{"compound": "aqueous cleavage of the Si-Si bond of SiF-Si at a corner of a ten-atom cage cut from silicon and capped with H, as on a (111) face (a cluster model of silicon) by F⁻", "system": "associative pathway, 3 additional explicit waters, etchant concentration 1 mol/L", "method": "ωB97M-V/SMD//B3LYP-D4", "remark": "this method missed its lab check; the change with temperature is unreliable; rough, as its top isn't a saddle; B3LYP-D4 and ωB97M-V disagree, so the saddle may be misplaced", "Gibbs energy barrier at 80 °C (largest rise from the reactants or any minimum reached first) [kJ/mol]": 80.1, "log10 of the Eyring rate per bond in s⁻¹ (80 °C, 1 mol/L of etchant)": 1.0}
{"compound": "Hf substituting for one Si atom at a depth of 4.1 Å in Si-terminated NbSi2(10-12)", "method": "rev-vdW-DF2", "height of Hf above the clean surface's top atoms [Å]": -4.01, "displacement of Hf from the lattice site [Å]": 0.16, "distance from Hf to the nearest Si [Å]": 2.71, "distance from Hf to the nearest Nb [Å]": 2.79, "Bader charge of Hf [e]": 1.06, "largest displacement of a host atom [Å]": 0.32}
{"compound": "wz-AlN with a cation-site Sc concentration of 16.7%", "system": "(0001) epitaxial film, biaxial strain of 0%, alloy modelled by one Al40Sc8N48 SQS, spatially uniform P reversal passing through hexagonal BN-like layers", "method": "r²SCAN+rVV10", "spontaneous polarization (half the charge switched along c) [μC/cm²]": 123.5, "mean travel of the anions relative to the cations [Å]": 1.128, "effective charge of an anion over its travel [e]": -2.99}
{"compound": "phosphorus–tin neutral-atom pair in isolation", "system": "Sn → P (at rest), vs. E_lab, classical scattering on the repulsive part of V(r), lowest state found", "method": "scalar-relativistic r²SCAN", "remark": "not checked against measurements", "nuclear stopping cross section (at 483 eV) [eV Å²]": 636, "nuclear stopping cross section (at 1450 eV) [eV Å²]": 1150, "nuclear stopping cross section (at 4833 eV) [eV Å²]": 2020, "nuclear stopping cross section (at 14498 eV) [eV Å²]": 2890}
{"compound": "aqueous cleavage of the Zn-O bond of Zn(OH)(H2O)2-OZn(OH)(H2O)2 (a cluster model of an oxide of In, Ga, Zn or Sn, such as IGZO or ITO) by H2O2 (keeping its O-O bond)", "system": "3 additional explicit water molecules, 1 M etchant, pathway in which the metal first binds the incoming group", "method": "ωB97M-V/SMD//B3LYP-D4", "remark": "this method missed its lab check; includes the metal's uptake of water; the metal may hold too few waters; forms with a further bridge, which can be much lower, were left out", "Gibbs energy of the reactant complex relative to the separated reactants (25 °C) [kJ/mol]": -6.5, "Gibbs energy of the first transition state relative to the separated reactants (Zn-O forms and 2 H transfers, 25 °C) [kJ/mol]": 10.7, "Gibbs energy of the intermediate relative to the separated reactants (with the bond whole and a new group other than water on the metal, 25 °C) [kJ/mol]": 2.1, "Gibbs energy of the second transition state relative to the separated reactants (Zn-O breaks, 25 °C) [kJ/mol]": 21.7, "Gibbs energy of the product complex relative to the separated reactants (25 °C) [kJ/mol]": 11.7}
{"compound": "gas-phase reaction Ga(NEt2)3 + HF → GaF(NEt2)2 + HNEt2", "method": "transition-state theory on ωB97M(2)//PBE0-D3(BJ)", "remark": "not checked against measurements; the reactants first form a complex; the barrier from the reactants' complex may be much higher", "log10 of the rate per molecule in s⁻¹ under 100 Pa of the co-reactant (300 °C)": 6.4, "log10 of the rate per molecule in s⁻¹ under 100 Pa of the co-reactant (400 °C)": 5.8}
{"compound": "amorphous InGaZnO4", "system": "O atom (bonded to 2 In and 1 Ga; 3.74 Å from the defect) at an O vacancy (charge 0; the missing O was bonded to 1 Ga and 3 Zn; nearest metals Ga at 1.5 Å, Zn at 1.5 Å, Zn at 2.6 Å, Zn at 2.7 Å and Ga at 3.6 Å)", "method": "r2SCAN", "remark": "not checked against measurements; a learned potential made the glass; with the core hole its sign may differ", "initial-state O 1s binding-energy shift (relative to its element's mean in the defect-free film) [eV]": -0.24, "initial-state O 1s binding-energy shift (relative to the same atom without the defect) [eV]": -0.09}
{"compound": "NiAl(110)/O-terminated α-quartz SiO2(0001) coincidence interface with P substituted on Ni sites", "system": "area per solute 1.74 nm², supercell with 15:8 surface cells, rotation angle 30°, in-plane strains in SiO2 of 2.9% and 0.8%", "method": "r2SCAN", "remark": "this method missed its lab check; an idealized interface, with no sites tried inside the SiO2; the partner has distorted; the fracture surfaces are metastable; the conductor would break within itself first; the bare oxygen-rich face may have a lower form", "Rice-Wang change in the work of separation per solute atom (negative if embrittling) (solute on the NiAl fracture surface) [eV]": -0.17, "change in the work of separation per area (solute on the NiAl fracture surface) [J/m²]": -0.02}